Simulation summary

* Tl2Rh2USe6 (space group C2/m): r2SCAN+rVV10 local magnetic moment on Rh 0.08 μ_B, local magnetic moment on U 1.80 μ_B
* Li3Pu2HfSe6 (space group C2/m): r²SCAN local magnetic moment on Pu 5.05 μ_B, local magnetic moment on Hf 0.14 μ_B
* NaVTe2 (space group C2/m): r2SCAN+rVV10 local magnetic moment on V 2.13 μ_B, local magnetic moment on Te -0.11 μ_B
* SrIrF6 (space group C2/m, #12): r²SCAN local magnetic moment on Ir 0.51 μ_B
* CrNiPd14 (space group Amm2, #38): r²SCAN local magnetic moment on Cr -3.26 μ_B, local magnetic moment on Ni 1.19 μ_B
* CoNi3Rh3 (space group P6_3/m, #176): r²SCAN local magnetic moment on Co 2.22 μ_B, local magnetic moment on Ni 0.99 μ_B, local magnetic moment on Rh 1.03 μ_B
* Sc2HgTl (space group Fm-3m, #225): r²SCAN local magnetic moment on Sc 0.30 μ_B
* MnFe3 (space group Imm2): r²SCAN local magnetic moment on Mn 3.56 μ_B
* Li3FeP8O24 (space group C2, #5): r2SCAN+U local magnetic moment on Fe 4.09 μ_B
* CaYZnIn (space group P4mm, #99): r²SCAN local magnetic moment on Y 0.11 μ_B
* C8H24Cl6N2Re (space group Fm-3m, #225): r2SCAN+rVV10 local magnetic moment on Re 1.83 μ_B, local magnetic moment on Cl 0.05 μ_B
* PuNiP (space group P6_3/mmc, #194): r²SCAN local magnetic moment on Pu 4.80 μ_B, local magnetic moment on Ni -0.22 μ_B, local magnetic moment on P -0.08 μ_B
* Cs4NaCe3Se8 (space group R-3m, #166): r2SCAN+rVV10 local magnetic moment on Ce 0.42 μ_B
* FeCo3 (space group Pm-3m): r²SCAN local magnetic moment on Fe 2.92 μ_B, local magnetic moment on Co 1.90 μ_B
* NiPt6Ge (space group Fmmm): r²SCAN local magnetic moment on Ni 0.80 μ_B
* C4H14N2O10S2V (space group P-1, #2): r2SCAN+U+rVV10 local magnetic moment on V 0.71 μ_B
* Na4YNp3Se8 (space group R-3m, #166): r2SCAN+rVV10 local magnetic moment on Np 3.73 μ_B
* VMnNiIr (space group Pmmm, #47): r²SCAN local magnetic moment on V -1.31 μ_B, local magnetic moment on Mn 3.34 μ_B, local magnetic moment on Ni 0.32 μ_B, local magnetic moment on Ir 0.22 μ_B
* RhPd7Cu4 (space group P-1, #2): r²SCAN local magnetic moment on Rh 0.69 μ_B
* Na3Pu2SbSe6 (space group C2/m, #12): r2SCAN+rVV10 local magnetic moment on Pu 4.82 μ_B
* Cu2MnSbO4 (space group P-3m1, #164): r2SCAN+U local magnetic moment on Cu -0.07 μ_B, local magnetic moment on Mn 3.89 μ_B
* GaCrGeO6 (space group P4_2nm, #102): r2SCAN+U local magnetic moment on Cr 1.20 μ_B
* Sc2MgCo2 (space group P4/m, #83): r²SCAN local magnetic moment on Sc -0.31 μ_B, local magnetic moment on Co 1.35 μ_B
* Ba5InAl5 (space group P-6m2): r²SCAN local magnetic moment on In 0.24 μ_B